First-principles data

| Crystal | Case | Method | Remark | Result |
|---|---|---|---|---|
| Ti occupying an interfacial Si site in the coincidence-matched Si-terminated CoSi₂(111)/Ru(0001) heterostructure | substitutional solute on the most compressed Si site, one solute atom per 0.86 nm² of interface, 7:13 surface-cell coincidence, in-plane rotation of 5.2°, in-plane strains of 2% and 2% in Ru | r2SCAN | not checked against measurements; an idealized interface, with no sites tried inside the Ru | solute segregation energy, referenced to a substitutional site in bulk CoSi₂ (negative values favour segregation) 0.64 eV |
| S substituting for Co at the coincidence interface of Si-terminated CoSi₂(111) with Si-terminated 3C-SiC(111) | Γ = 1/1.10 atoms/nm², 9:13 interface supercell, twisted by 13.9°, SiC lattice strained 1.5% and 1.5% | PBEsol | not checked against measurements; an idealized interface, with no sites tried inside the SiC | ΔE_seg for the lowest-energy segregation site, bulk CoSi₂ substitutional reference (negative = attractive) -0.43 eV |
| Ni substituting for Co at the coincidence interface of Si-terminated CoSi2(111) with β-Si3N4(0001) | one solute atom per 0.49 nm², matched at 4:1 surface cells, rotated by 0°, Si3N4 strained by -1.2% and -1.2% | r2SCAN | not checked against measurements; an idealized interface, with no sites tried inside the Si3N4; depends on the coverage, as the cell is narrow | ΔE_seg for the lowest-energy segregation site, bulk CoSi₂ substitutional reference (negative = attractive) -0.16 eV |
| Ru_Co at the Σ3 (112)[1-10] STGB in fluorite-structured CoSi₂ | area per solute atom of 1.04 nm² | RPBE | not checked against measurements | ΔE_seg for the lowest-energy segregation site, bulk CoSi₂ substitutional reference (negative = attractive) -0.87 eV |
| Cu substituting for Co at the coincidence interface of Si-terminated CoSi2(111) with N-terminated wurtzite AlN(000-1) | substitutional solute on the Co sublattice at 2.0 Å from the interfacial plane, 1.10 nm² per solute, 9:13 supercell matching, rotation 13.9°, in-plane strain in AlN of 0.7% and 0.7% | r2SCAN | not checked against measurements; an idealized interface, with no sites tried inside the AlN | solute segregation energy, referenced to a substitutional site in bulk CoSi₂ (negative values favour segregation) 0.08 eV |
| W occupying an interfacial Si site in the coincidence-matched Si-terminated CoSi₂(111)/Ta-terminated WC-type TaN(0001) heterostructure | Γ = 1/0.86 atoms/nm², 7:12 interface supercell, twisted by 10.9°, TaN lattice strained -2.2% and -2.2% | r2SCAN | not checked against measurements; an idealized interface, with no sites tried inside the TaN; may depend strongly on the coverage; the solute relaxes over 1 Å off that site | ΔE_seg for the lowest-energy segregation site, bulk CoSi₂ substitutional reference (negative = attractive) -0.14 eV |